Ba<sub>8</sub>Pd<sub>3</sub>Cu (space group R-3m, rhombohedral) | r2SCAN+rVV10 | magnetic moment at the Cu site -0.03 μB
PbMnO(BO<sub>3</sub>) (space group Pnma, orthorhombic) | r2SCAN+U | magnetic moment at the Mn site 3.33 μB
Nb6PtAl (space group Pm-3) | r2SCAN | magnetic moment at the Nb site 0.07 μB | magnetic moment at the Pt site 0.07 μB
Ni3Pd2Pt3 (space group C2/m) | r2SCAN | magnetic moment at the Pd site 0.27 μB
Al<sub>2</sub>AmSi<sub>2</sub>O<sub>8</sub> (space group P-3c1, trigonal) | r2SCAN | magnetic moment at the Am site 6.46 μB
La2AgIn (space group Fm-3m) | r2SCAN | magnetic moment at the La site 0.08 μB
Rb4Ce3NpTe8 (space group R-3m) | r2SCAN+rVV10 | magnetic moment at the Ce site 1.05 μB | magnetic moment at the Np site 3.83 μB
BaCaVF<sub>7</sub> (space group P2<sub>1</sub>/c, monoclinic) | r2SCAN+U | magnetic moment at the V site 1.51 μB
EuMgPd (space group Pnma) | r2SCAN | magnetic moment at the Eu site 6.82 μB | magnetic moment at the Pd site -0.04 μB
K<sub>3</sub>V<sub>2</sub>Cl<sub>9</sub> (space group P6<sub>3</sub>/mmc, hexagonal) | r2SCAN+U+rVV10 | magnetic moment at the V site 1.70 μB
Ba<sub>2</sub>Cu<sub>2</sub>SbO<sub>6</sub> (space group C2/m, monoclinic) | r2SCAN+U | magnetic moment at the Cu site 0.31 μB
K2NiPuO6 (space group I4/mmm) | r2SCAN+U | magnetic moment at the Ni site 1.11 μB | magnetic moment at the Pu site 1.20 μB
K2NpF6 (space group Immm) | r2SCAN | magnetic moment at the Np site 2.60 μB
C<sub>8</sub>H<sub>8</sub>EuNO<sub>9</sub> (space group P-1, triclinic) | r2SCAN+rVV10 | magnetic moment at the Eu site 5.98 μB
Cs<sub>2</sub>MnAuBr<sub>6</sub> (space group I4/mmm, tetragonal) | r2SCAN+U+rVV10 | magnetic moment at the Mn site 4.32 μB | magnetic moment at the Au site -0.30 μB
TiPdCu2Zn (space group P21/m) | r2SCAN | magnetic moment at the Ti site 0.16 μB